Computed values

At the DD-PBE0 on r²SCAN+rVV10 geometries level, Cd-substituted perovskite BaZrO3 (1 Cd on Ba sites per 8 formula units) (unstressed, space group Pm) (remark: not checked against measurements) shows a computed VBM–CBM gap of 4.9 eV.

According to r²SCAN+rVV10, the antipolar Pbca phase of ZrO2 with Y and V substituted on 9.38% and 9.38% of the cation sites, respectively (no applied stress, one SQS realization with cell contents Zr26Y3V3O64) (remark: not checked against measurements) has a computed VBM–CBM gap (counting any defect levels) of 2.0 eV.

According to HSE06 on r²SCAN+rVV10 geometries, wurtzite ZnO with Ge on 4.17% of the cation sites and compensating vacancies on 4.17% of the cation sites (stress-free, one quasi-random Zn44Ge2O48 cell, lowest unconstrained path found for polarization reversal in 48 formula units) has a computed VBM–CBM gap (at the transition state) of 2.4 eV.

According to HSE06, Ho-doped tetragonal (P42/nmc) ZrO2 with Ho on 18.8% of cation sites and compensating vacancies on 4.69% of O sites (no applied stress, one SQS realization with cell contents Zr26Ho6O61) (remark: not checked against measurements; the tetragonal cell is distorted, and is tetragonal only on average; nearer to cubic than to tetragonal; 4f levels left out) has a computed VBM–CBM gap (counting any defect levels) of 5.4 eV.